Simulation summary

Within rSCAN, a two-dimensional (2D) nanosheet of AgGaSeTe (lattice fixed to that of InGaSeTe) (remark: doubtful) is found to have a work function of 5.34 eV.